polar o-HfO2 co-doped on the cation sublattice with Ca (6.25%) and Nb (12.5%) (0 GPa, Hf26Nb4Ca2O64 quasirandom supercell, single configuration) was studied in DFT (LDA) (remark: not checked against measurements), where its average high-frequency dielectric constant ε_∞ equals 5.35. tetragonal (P42/nmc) ZrO2 with Al on 6.25% of the cation sites and H on 3.12% of the anion sites (stress-free, one quasi-random Zr30Al2O62H2 cell) was studied in r2SCAN+rVV10 (remark: not checked against measurements), where its average high-frequency dielectric constant ε_∞ equals 5.01. t-phase Hf0.5Zr0.5O2 (P42/nmc) with 12.5% Ho (cation-site basis) and 3.12% compensating O vacancies (O-site basis) (0 GPa, Hf14Zr14Ho4O62 quasirandom supercell, single configuration) was studied in DFT (LDA) (remark: not checked against measurements), where its average high-frequency dielectric constant ε_∞ equals 5.25. t-phase Hf0.75Zr0.25O2 (P42/nmc) with 12.5% Gd (cation-site basis) and 3.12% compensating O vacancies (O-site basis) (0 GPa, Hf21Zr7Gd4O62 quasirandom supercell, single configuration) was studied in DFT-HSE06 (remark: not checked against measurements; the tetragonal cell is distorted, and is tetragonal only on average; the cell is held, and may deform if free; nearer to cubic than to tetragonal), where its average high-frequency dielectric constant ε_∞ equals 4.40. the P21/c monoclinic phase of Hf0.5Zr0.5O2 with Mg dopants on 6.25% of cation sites and Ta co-dopants on 12.5% (0 GPa, Hf13Zr13Ta4Mg2O64 quasirandom supercell, single configuration) was studied in DFT-PBEsol (remark: not checked against measurements), where its average high-frequency dielectric constant ε_∞ equals 5.15. Within DFT-HSE06, monoclinic (P21/c) Hf0.75Zr0.25O2 with Sc on 12.5% of the cation sites and compensating vacancies on 3.12% of the O sites (stress-free, one quasi-random Hf21Zr7Sc4O62 cell) (remark: not checked against measurements) is found to have an average high-frequency dielectric constant ε_∞ of 4.24. Within DFT-r2SCAN, polar orthorhombic (Pca21) Hf0.5Zr0.5O2 with Sc on 3.12% of the cation sites and F on 1.56% of the anion sites (0 GPa, Zr16Hf15ScO63F quasirandom supercell, single configuration) (remark: not checked against measurements) is found to have an average high-frequency dielectric constant ε_∞ of 4.84. Within DFT (LDA), tetragonal (P42/nmc) Hf0.5Zr0.5O2 with Y on 3.12% of the cation sites and P on 3.12% of the cation sites (stress-free, one quasi-random Hf15Zr15YPO64 cell) (remark: not checked against measurements) is found to have an average high-frequency dielectric constant ε_∞ of 5.30. Within DFT-PBEsol, P42/nmc tetragonal ZrO2 containing 3.12% barium and 3.12% molybdenum on the metal sites (0 GPa, Zr30BaMoO64 quasirandom supercell, single configuration) (remark: not checked against measurements) is found to have an average high-frequency dielectric constant ε_∞ of 5.59. P42/nmc tetragonal Hf0.5Zr0.5O2 containing 6.25% strontium and 6.25% tungsten on the metal sites (0 GPa, Hf14Zr14Sr2W2O64 quasirandom supercell, single configuration) was studied in r2SCAN+rVV10 (remark: not checked against measurements; the tetragonal cell is distorted, and is tetragonal only on average), where its average high-frequency dielectric constant ε_∞ equals 4.90. carbon-doped t-HfO2 (P42/nmc), anion-site dopant fraction 1.56%, compensating oxygen-vacancy fraction 1.56% of O sites (supercell of Hf32CO62, σ_ij = 0 for all components) was studied in DFT (LDA) (remark: not checked against measurements; the cell is held, and may deform if free), where its average high-frequency dielectric constant ε_∞ equals 5.36. tetragonal P42/nmc HfO2 co-doped with V on 12.5% of cation sites and N on 6.25% of anion sites (0 GPa, Hf28V4O60N4 quasirandom supercell, single configuration) was studied in DFT-HSE06 (remark: not checked against measurements; the tetragonal cell is distorted, and is tetragonal only on average), where its average high-frequency dielectric constant ε_∞ equals 4.72.